Computed values

LaIrH<sub>6</sub> (lanthanum iridium hydride) (No. 166), +2.4% biaxial strain in the (11-20) plane / DFT-r2SCAN / lattice constant a 4.744 Å / c-axis lattice parameter 12.21 Å / mass per unit volume 7.191 g/cc / mean nearest-neighbour distance 1.770 Å / distance from hydrogen to the closest atom in its first coordination shell 1.657 Å / first-shell H bond distance (max.) 1.657 Å
GaVO<sub>4</sub> (gallium vanadium oxide) (No. 216) / DFT-r2SCAN / lattice constant a 8.106 Å / mass per unit volume 2.303 g/cc / mean nearest-neighbour distance 1.716 Å